DFT results

A 2D form of GeSSe was studied in PW91 (remark: doubtful), where its electron affinity (EA) equals 5.57 eV.
A 2D form of ordered MoSe0.5S1.5 (+0.8% biaxial strain in its plane) was studied in PW91, where its electron affinity (EA) equals 4.37 eV.
Within r2SCAN meta-GGA, a 2D form of GeInSbTe4 (on the lattice of GeBiSbTe4) (remark: doubtful) is found to have an electron affinity (EA) of 4.96 eV.
Within HSE06@PBE, a 2D form of ordered In0.75Ga0.25Se0.75S0.25 (+0.75% biaxial strain in its plane) is found to have an electron affinity (EA) of 4.11 eV.